DFT results

| compound | symmetry | system | method | remark | result |
|---|---|---|---|---|---|
| Al$_{5}$GaSbAs$_{5}$ | No. 25 | strained +1.5% in shear between [100] and [010] | GFN1-xTB (tight binding) | - | energy relative to the unstrained structure 0.285 meV atom⁻¹; stress in shear 0.266 GPa |
| PdFe$_{2}$Ti$_{3}$ | No. 123 | - | HSE | - | density of states within about 0.2 eV of the Fermi energy 0.255 states/eV per atom |
| Ga2S2Te | I41md | -1% biaxial strain in the (110) plane | GGA-PBEsol | - | volume per atom 25 Å^3/atom |
| TiHfS$_{4}$ | No. 12 | - | r2SCAN+D3(BJ) | doubtful | average electron effective mass 0.59 m0 |